crystal, case, functional, remark, ¹⁷O C_Q [MHz], EFG asymmetry parameter η
amorphous InGaZnO4 quenched at 270 K/ps, "O atom (neighbours Zn at 1.99 Å (which has 4 O), Zn at 2.03 Å (4 O), Ga at 2.09 Å (5 O), In at 2.19 Å (6 O); 3.19 Å from the defect) at an O vacancy holding two H (charge 0; as two H on metals; the missing O was bonded to 1 In, 1 Ga and 2 Zn; nearest metals Ga at 1.9 Å, Zn at 2.1 Å, Zn at 3.1 Å, In at 3.3 Å and In at 3.4 Å)", LAK on r2SCAN geometries, such values missed their lab check; a learned potential made the glass; includes a lasting rearrangement of the glass, -2.25, 0.65